Simulation summary

Within GGA-PBE, monoclinic Zr(TeO3)2 in P2_1/c is found to have an energy of formation of -1.8 eV per atom.